{"compound": "Sc5Sb4Se", "space_group": "I4/m", "method": "DFT (LDA)", "density of states within about 0.4 eV of the Fermi energy [states/eV per atom]": 0.352}
{"compound": "LiCd3Ti4Al4Ga4", "space_group": "Fmm2", "method": "hybrid DFT (HSE06)", "density of states within about 0.4 eV of the Fermi energy [states/eV per atom]": 0.282, "energy of mixing ΔE_mix (reference states: CdTiAlGa and LiTiAlGa, both in space group Pmm2) [meV per atom]": 3.406}
{"compound": "SnSi5", "space_group": "P3m1", "system": "As substituting for Si (site 5 of 10), 1 in 30", "method": "LAK", "density of states within about 0.4 eV of the Fermi energy [states/eV per atom]": 0.119}
{"compound": "SnY4SiS2", "space_group": "#119", "method": "r2SCAN+D3(BJ)", "density of states within about 0.4 eV of the Fermi energy [states/eV per atom]": 0.219, "energy of mixing ΔE_mix (reference states: Y2SiS and Y2SnS, both in space group I41/amd) [meV per atom]": 18.31}
{"compound": "Al4CuNiCo2", "space_group": "#38", "system": "neutral Cu on the Ni site, 32-atom cell", "method": "SG4", "density of states within about 0.4 eV of the Fermi energy [states/eV per atom]": 0.474}
{"compound": "Ga4Au2ReMn", "space_group": "#12", "method": "DFT (r2SCAN)", "density of states within about 0.4 eV of the Fermi energy [states/eV per atom]": 0.323, "spin polarization ratio near the Fermi energy [%]": -0.91, "largest local spin magnetic moment μ_spin [Bohr magnetons]": 3.624}
{"compound": "In3AuRh2Y3", "space_group": "#189", "system": "substitutional Cd impurity at the In site, 5.56% Cd", "method": "r2SCAN+SOC", "density of states within about 0.4 eV of the Fermi energy [states/eV per atom]": 0.608}
{"compound": "Al4CuRu3", "space_group": "#123", "system": "substitutional Zn impurity at the Al site, 25% Zn", "method": "DFT (r2SCAN)", "density of states within about 0.4 eV of the Fermi energy [states/eV per atom]": 0.570}
{"compound": "V5NbTa8", "space_group": "#6", "method": "DFT (r2SCAN)", "density of states within about 0.4 eV of the Fermi energy [states/eV per atom]": 1.386}
{"compound": "TiFeIrIn", "space_group": "F-43m", "method": "DFT (r2SCAN)", "density of states within about 0.4 eV of the Fermi energy [states/eV per atom]": 0.388}
{"compound": "bcc sodium", "method": "MS-B86bl", "density of states within about 0.4 eV of the Fermi energy [states/eV per atom]": 0.483}
{"compound": "Hf8C5N3", "space_group": "#166", "system": "neutral C vacancy (site 2 of 3), 32-atom cell", "method": "DFT (LDA)", "density of states within about 0.4 eV of the Fermi energy [states/eV per atom]": 0.229}
{"compound": "BiAgF5", "space_group": "#15", "method": "DFT-PBEsol", "density of states within about 0.4 eV of the Fermi energy [states/eV per atom]": 0.249}
{"compound": "Ga7Au2Ca3", "space_group": "#12", "system": "substitutional Hf impurity at the Ca site (16-fold site), 1 in 9", "method": "DFT (r2SCAN)", "density of states within about 0.4 eV of the Fermi energy [states/eV per atom]": 0.326}
{"compound": "Al2Au4YMg", "space_group": "#166", "system": "neutral Al vacancy, 32-atom cell", "method": "hybrid DFT (HSE06)", "density of states within about 0.4 eV of the Fermi energy [states/eV per atom]": 0.297}
{"compound": "Al3Ca4Si", "space_group": "#25", "method": "HISS", "density of states within about 0.4 eV of the Fermi energy [states/eV per atom]": 0.428}
{"compound": "Sn3Zn6Sr2", "space_group": "#157", "system": "neutral Sr on the Sn site, 33-atom cell", "method": "HISS+SOC", "density of states within about 0.4 eV of the Fermi energy [states/eV per atom]": 0.192}
{"compound": "TiIrPdCu", "space_group": "F-43m", "system": "Co substituting for Ir, 1 in 8", "method": "optPBE-vdW", "density of states within about 0.4 eV of the Fermi energy [states/eV per atom]": 0.415, "spin polarization ratio near the Fermi energy [%]": 0.76, "net magnetic moment of the simulation cell (spin only) [Bohr magnetons]": 0.162, "largest local spin magnetic moment μ_spin [Bohr magnetons]": 0.261}
{"compound": "antiperovskite ZnFe3C", "system": "neutral Fe vacancy, 35-atom cell", "method": "DFT (r2SCAN)", "density of states within about 0.4 eV of the Fermi energy [states/eV per atom]": 0.707, "spin polarization ratio near the Fermi energy [%]": -54.24, "net magnetic moment of the simulation cell (spin only) [Bohr magnetons]": 47.73, "largest local spin magnetic moment μ_spin [Bohr magnetons]": 2.519}
{"compound": "WMoPt2", "space_group": "P4/mmm", "method": "vdW-DF2", "density of states within about 0.4 eV of the Fermi energy [states/eV per atom]": 0.804}
{"compound": "LaTi14Se12", "space_group": "Cm", "method": "optB88-vdW", "density of states within about 0.4 eV of the Fermi energy [states/eV per atom]": 0.835}
{"compound": "PtSnS3Te", "space_group": "#156", "method": "r2SCAN+rVV10", "remark": "doubtful", "density of states within about 0.4 eV of the Fermi energy [states/eV per atom]": 0.239}
{"compound": "Co6Ru", "space_group": "#166", "system": "substitutional Ni impurity at the Ru site, 25% Ni", "method": "DFT-PBEsol", "density of states within about 0.4 eV of the Fermi energy [states/eV per atom]": 1.249, "spin polarization ratio near the Fermi energy [%]": -42.47, "net magnetic moment of the simulation cell (spin only) [Bohr magnetons]": 37.99, "largest local spin magnetic moment μ_spin [Bohr magnetons]": 1.681}
{"compound": "SnCd4S3Te2", "space_group": "#8", "system": "neutral Te vacancy (next to 3 Cd and 3 Sn), 30-atom cell", "method": "r2SCAN+SOC", "density of states within about 0.4 eV of the Fermi energy [states/eV per atom]": 0.153}
{"compound": "Al6AgSr", "space_group": "#123", "system": "neutral Ag vacancy, 32-atom cell", "method": "hybrid DFT (HSE06)", "density of states within about 0.4 eV of the Fermi energy [states/eV per atom]": 0.253}
{"compound": "bcc molybdenum", "method": "HSE12s", "density of states within about 0.4 eV of the Fermi energy [states/eV per atom]": 0.481}
{"compound": "CaPt3B", "space_group": "Pm", "system": "neutral Ca vacancy, 30-atom cell", "method": "r2SCAN+SOC", "density of states within about 0.4 eV of the Fermi energy [states/eV per atom]": 0.375}
{"compound": "tetragonal dichromium boride", "method": "DFT (LDA)", "density of states within about 0.4 eV of the Fermi energy [states/eV per atom]": 0.832}
{"compound": "AgRuSc2C", "space_group": "#123", "system": "substitutional B impurity at the C site, 1 in 6", "method": "HSEsol", "density of states within about 0.4 eV of the Fermi energy [states/eV per atom]": 0.441}
{"compound": "NiFe3", "space_group": "#10", "system": "substitutional Co impurity at the Fe site (8-fold site), 4.17% Co", "method": "r2SCAN+rVV10", "density of states within about 0.4 eV of the Fermi energy [states/eV per atom]": 0.660, "spin polarization ratio near the Fermi energy [%]": -58.70, "net magnetic moment of the simulation cell (spin only) [Bohr magnetons]": 72.19, "largest local spin magnetic moment μ_spin [Bohr magnetons]": 2.915}
{"compound": "Al6GaP3As4", "space_group": "#12", "system": "substitutional Zn impurity at the Al site (next to 5 As and 1 P), 1 in 18", "method": "hybrid DFT (HSE06)", "density of states within about 0.4 eV of the Fermi energy [states/eV per atom]": 0.309}
{"compound": "CoNbB2", "space_group": "#62", "system": "substitutional Rh impurity at the Co site, 1 in 8", "method": "DFT (r2SCAN)", "density of states within about 0.4 eV of the Fermi energy [states/eV per atom]": 0.500}